Crystal; Symmetry; System; Functional; Remark; Result
an isolated pair of neutral I and Ba atoms; -; lowest electronic state found, head-on collision, by centre-of-mass energy; scalar-relativistic MP2; "not checked against measurements; less sure, as one determinant describes the pair poorly"; apsis of the collision at 1000 eV 0.754 Å
an adlayer of atomic F on Si-terminated TaSi2(10-12); -; 1.53 nm² cell; rev-vdW-DF2; "the surface itself rearranges; may be far too high, as forms that rebuild the surface were set aside"; "Φ at 15.7 adsorbates per nm² 6.37 eV; mean Bader partial charge summed over each adsorbate, at 15.7 adsorbates per square nanometer -0.85 e; Φ at 19.6 adsorbates per nm² 6.66 eV; mean Bader partial charge summed over each adsorbate, at 19.6 adsorbates per square nanometer -0.84 e"
amorphous Si₃N₄, surface groups: 4.3 NH₂/nm² + 4.3 NH/nm²; -; "reaction Ru(tmm)(CO)3 → Ru(tmm)(CO)2* + CO (Ru(tmm)(CO)3 = tricarbonyl(trimethylenemethane)ruthenium) at a full inhibitor layer of 2,2,6,6-tetramethyl-3,5-heptanedione (enol) (bound by Hthd + NH2* → C11H19O2* + NH3; 1.7 per nm²), 1.16 nm² cell, gas at 10 Pa"; transition-state theory on HSE06-D3(BJ)//r²SCAN+rVV10; "not checked against measurements; from a constrained structure, not a true saddle; its edge-sharing tetrahedra may be unusually reactive; one patch of a glass that a learned potential made; the final products' energy is unknown; the slab has a lower form; with estimated vibrations"; "base-10 logarithm of the per-site net rate in s⁻¹ at 150 °C, assuming no competing reactions -57.7; base-10 logarithm of the per-site net rate in s⁻¹ at 250 °C, assuming no competing reactions -46.7; base-10 logarithm of the per-site net rate in s⁻¹ at 350 °C, assuming no competing reactions -39.2"
ordered Hf₀.₅Zr₀.₅O₂; Pc; Sb substitutional on Hf, polar orthorhombic phase, Hf and Zr in alternate (001) planes, charge -2, spin 1/2, about C1 symmetry, nucleus: O with 2 Zr at 2.04 to 2.18 Å and 1 Sb at 2.09 Å, 4.76 Å from the atom with the most spin; DD-PBE0 on HSE06 geometries; "this charge is never the stable one; a lower, rearranged state exists"; "¹⁷O Fermi contact term -14.4 MHz; oxygen-17 anisotropic hyperfine constant b, defined by A∥ = a + 2b -1.46 MHz; ¹⁷O quadrupole coupling constant -3.38 MHz; Voronoi atomic spin population ρ 0.011 electrons"
surface reaction CH₃C(CH)(CH₃)NH₂_ads → CH₃C(C)(CH₃)NH₂_ads + H_ads on single-crystal Mo(110); -; -; RPBE//rev-vdW-DF2; not checked against measurements; surface reaction energy ΔE, each adsorbate in its own cell -0.54 eV
gaseous Co(CO)(NO)(SMe2); -; name: carbonyl(dimethyl sulfide)(nitrosyl)cobalt; ωB97M-V//ωB97X-D3(BJ); "not checked against measurements; spin-contaminated; not a one-electron transition, so may not be a spectrum's first strong band"; vertical electron detachment energy of the anion 0.82 eV
cristobalite-like GeSe2; I-42d; Gd on Ge's site, with chemical potentials relative to the elements of 0 eV for Gd and 0 eV for Ge; r²SCAN+rVV10 with HSE06 band edges + a polaron self-interaction correction; "not converged with the cell's size; the guest's 4f shell is frozen; not checked against measurements"; formation energy in the 0 charge state with the Fermi level at the valence band maximum -2.18 eV
gaseous WO(NMe2); -; name: (dimethylamido)oxotungsten; ωB97M-V//ωB97X-D3(BJ); a ground state's spin is unsure; anion energy change on optimisation from the neutral molecule's geometry -0.06 eV
gas-phase abstraction Rh(cod)Cp + CH3 → Rh(cyclo[CH2CH2CHCHCH2CHCHCH])Cp + CH4; -; cod: 1,5-cyclooctadiene; ωB97M-V//ωB97X-D3(BJ); -; "Eckart transmission coefficient for the highest-energy transition state at 100 °C 5.6; Eckart transmission coefficient for the highest-energy transition state at 200 °C 2.8; Eckart transmission coefficient for the highest-energy transition state at 300 °C 2; Eckart transmission coefficient for the highest-energy transition state at 400 °C 1.6"
Ta2Si; I4/mcm; 0.2 at.% excess Si; PBEsol + transition-state theory with r²SCAN vibrations; "the same calculation in r2SCAN missed its lab check on diffusion in compounds; a lower path may exist"; "activation energy for net-transport (non-tracer) diffusion of Si along the c axis at 300 °C 4.46 eV; log₁₀(D_c / cm² s⁻¹) for net Si transport at 100 °C (non-tracer) -62.8; log₁₀(D_c / cm² s⁻¹) for net Si transport at 300 °C (non-tracer) -41.8; log₁₀(D_c / cm² s⁻¹) for net Si transport at 400 °C (non-tracer) -35.9"
(10-10) surface of AlN with one NH₂ group bonded to each outermost aluminum and one hydrogen atom to each outermost nitrogen; -; "band of the rock of CH3 bonded to C (mixed with the C-C stretch of CH3 bonded to C; N-C stretch of CH2 bonded to C and N; the 2nd highest in wavenumber of 3 such; 3 modes per cell) at the reacting site after the step N-H* + Hf(NEtMe)4 → N-Hf(NEtMe)3* + HNEtMe, 0.9 nm² cell"; r²SCAN+rVV10; "noisy force constants; the product may have lower forms"; relative weight of the specified vibration in the band 27 %
quartz (SiO₂); P3₂21; complex of an O-site vacancy and a Hf substitutional on Si, charge -1, spin 1/2, about C1 symmetry, nucleus: Si with 3 O at 1.68 Å and 1 Hf at 2.62 Å, 2.62 Å from the atom with the most spin; PBEsol on HSE06 geometries; "a lower, rearranged state exists; the isotropic part lacks core polarization"; "²⁹Si Fermi contact term 47.9 MHz; anisotropic ²⁹Si hyperfine constant b (A∥ = a + 2b) -9.88 MHz"